Computed values

Cr4Pd4Ga2Si5 (I4/mmm) by DFT (PBE) → formation energy per atom -0.1 eV atom⁻¹